Computed values

When the (101) facet of BaCa7Ti8O24 [I-4m2] is calculated with DFT (r2SCAN), the surface formation energy is 1.2 J/m^2.
We ran r²SCAN+U on a neutral O vacancy in Sr3FeTiO7 [I4mm] and found that its vacancy-induced Δμ_tot is 2 μB.
We ran DFT (r2SCAN) on Sc2SeS2 [C2/m] and found that its formation energy from the elements is -2.1 eV/atom.
When Mg24HgZn4Ni3O32 [I4/mmm] is calculated with r²SCAN+U, the formation energy from the elements is -2.6 eV/atom.
When the (310) facet of B2 TiZn is calculated with DFT (r2SCAN), the surface formation energy is 2.2 J/m^2.
We ran DFT (r2SCAN) on SrNi2Ga2 [I4/mmm] and found that its density is 6.30 g cm⁻³, its decomposition energy (negative if stable) is 49 meV atom⁻¹, its cohesive energy per atom is 3.75 eV/atom and its D(E_F) is 0.68 per eV per atom.
When HgBeSe2 [I-42d] is calculated with r²SCAN+rVV10, the bulk modulus is 66 GPa.
We ran DFT (r2SCAN) on K3O(NO2) [I4cm] and found that its density is 2.24 g cm⁻³, its decomposition energy (negative if stable) is 22 meV atom⁻¹ and its cohesive energy per atom is 3.34 eV/atom.
We ran DFT (r2SCAN) on a C interstitial in Zr8C3N2 [C2/m] and found that its binding energy E_b of one inserted C atom is 2.22 eV, its relaxation volume of one C interstitial is 0.1 Å3 and its Δμ_tot of the cell upon incorporation of a single C atom is 0.00 μB.
When CsCl-type YIr is calculated with revTPSS, the total magnetic moment per atom is 0.0 μB per atom.
We ran DFT (r2SCAN) on ThMo2Ge2C [P4/mmm] and found that its formation energy from the elements is -0.4 eV/atom.
We ran r²SCAN+rVV10 on Fe6ZnInN2 [Fm-3m] (remark: the magnetic order is undecided) and found that its total magnetic moment per atom is 1.3 μB per atom.
We ran r²SCAN+rVV10 on tribarium silicate [I4/mcm] and found that its electron density-of-states effective mass is 2.85 m_e, its m*_DOS,h is 6.45 m_e, its minimum energy separation to the next conduction band for states near the CBM is 0.67 eV, its electron effective mass in the lightest direction is 0.74 m_e, its heaviest principal electron mass is 5.60 m_e and its abs(E_c↑ − E_c↓) is 0.00 eV.
When Mn3Ga2O8 [C2/m] is calculated with HSEsol, the average volume per atom is 11 Å³ per atom.
When an In-on-Cd substitution in Cd2ZnTe3 [Cc] is calculated with derived from HSE06, and from the study of a defect (r²SCAN+rVV10, against HSE06's band edges, with one trapped carrier's self-interaction removed), the ionized donor formation energy with the Fermi level at the conduction band minimum is 1.02 eV.
When ZrCuSn2 [P4/nmm] is calculated with DFT (r2SCAN), the modulus of elasticity in shear is 48 GPa and the tensile modulus is 123 GPa.
We ran r²SCAN+U on minrecordite CaZn(CO3)2 and found that its bulk modulus is 106 GPa.
We ran r²SCAN+rVV10 on Zn4BeS5 [I-4m2] and found that its formation energy from the elements is -1.0 eV/atom.
When langasite-type La3Ga5HfO14 is calculated with DFT (r2SCAN), the formation energy from the elements is -2.9 eV/atom.
When the (100) surface of Mg3Cu3Ga8 [Immm] is calculated with DFT (r2SCAN), the surface formation energy is 0.9 J/m^2.
We ran r²SCAN+rVV10 on Cu2GeTe2S [Imm2] and found that its crystal elongation from the Wulff construction is 1.03, its Wulff shape flatness is 1.03, its Wulff area fraction of the main facet family is 28 %, its mean surface energy of the equilibrium morphology is 0.454 J/m^2, its E_f of a 5 nm nanoparticle is -0.073 eV/atom and its particle sphericity from the Wulff construction is 0.91.
When a neutral O vacancy in Li2NiSnO4 [P2/m] is calculated with r²SCAN+U, the vacancy-induced Δμ_tot is 0.00 μB.
When Cu5Au6 [I4/mmm] is calculated with DFT (r2SCAN), the density is 15.27 g cm⁻³, the decomposition energy (negative if stable) is 0 meV atom⁻¹, the cohesive energy per atom is 3.69 eV/atom and the D(E_F) is 0.28 per eV per atom.
When Rb3AuSn4 [Pmmn] is calculated with r²SCAN+rVV10, the average volume per atom is 38 Å³ per atom.
When CuGa5S8 [F-43m] is calculated with hybrid DFT (HSE06), the calculated VBM–CBM gap is 1.3 eV. Experimentally, CuGa5S8 (amorphous) has a band gap of 2.0 eV (film, spray pyrolysis).
We ran DFT (r2SCAN) on the (113) facet of YZrPd6 [P4/mmm] and found that its surface formation energy is 1.8 J/m^2.
When interstitial B in InGaO2 [R-3m] is calculated with DFT (r2SCAN) (remark: may include the filling of a band), the binding energy E_b of one inserted B atom is -1.16 eV.
We ran DFT (r2SCAN) on the (001) facet of Ir3InGa2 [P4/mmm] and found that its surface formation energy is 1.4 J/m^2.
We ran the study of a defect (r²SCAN, against HSE06's band edges) on interstitial Ag in velikite (Cu2HgSnS4) and found that its ΔH_f of the defect at E_F = E_VBM + E_g/2 in its most favorable growth limit is 1.18 eV and its midgap interstitial formation energy E_form relative to the elemental phase is 1.18 eV.
We ran DFT-PBEsol on ScHf2N2 [Immm] and found that its density is 10.39 g cm⁻³, its decomposition energy (negative if stable) is 83 meV atom⁻¹ and its D(E_F) is 0.50 per eV per atom.
We ran the study of adsorption in BEEF-vdW (on RPBE's structures) on the (001) surface of Hf3NiSi3 [C2/m] and found that its standard deviation σ_BEEF of the binding energy of adsorbed CO is 0.18 eV.
We ran DFT-PBEsol on a dilute N solute in Ti2NbC2 [C2/c] and found that its E_sol(N_C) is -3.53 eV, its solution energy of N on the C site at saturation is 0.36 eV and its volume change per N atom substituting for C is -1.5 Å3.